First-principles data

BN/MoSTe vdW heterojunction / r2SCAN+rVV10 with HSE06 band edges / conduction band step from MoSTe to BN 2.15 eV
hexagonal Mg (0001) on top of hexagonal WN (0001) / r2SCAN+rVV10 / interfacial work of separation 4.01 J/m² / shortest distance across the interface 2.07 Å / work function difference (Mg minus WN) -3.27 eV
single-layer SnSe2 supported on Ti (0001) / r2SCAN+rVV10 with HSE06 band edges (remark: the sheet didn't stay whole; this method failed a lab check: a barrier's change between two contacts, against spectra) / electron barrier height 0.729 eV / hole barrier height 0.706 eV
single-layer GaTe supported on graphite / r2SCAN+rVV10 with HSE06 band edges (remark: this method failed a lab check: a barrier's change between two contacts, against spectra) / electron barrier height 1.06 eV / hole barrier height 1.06 eV
BiOCl/WSeTe vdW heterojunction / HSE06 with r2SCAN's spin-orbit shift (remark: unreliable, as it has next to no gap) / calculated band gap of WSeTe 1.49 eV / calculated band gap of BiOCl 3.51 eV
Bi2Te3/SnSe vdW heterojunction / r2SCAN+rVV10 (remark: unreliable, as it has next to no gap) / interface binding energy 19.3 meV/Å^2 / interlayer spacing 3.35 Å / interface dipole potential step 0.104 eV
rhombohedral MgTiO3 (0001)/hexagonal Li3As (0001) / r2SCAN+rVV10 with HSE06 band edges / valence band step from Li3As to MgTiO3 -4.12 eV / conduction band step from Li3As to MgTiO3 0.0616 eV
C2/m NbSb2(20-1) on Pnma TiSi(110) / r2SCAN+rVV10 / interfacial work of separation 1.69 J/m² / shortest distance across the interface 2.60 Å / work function difference (NbSb2 minus TiSi) 0.687 eV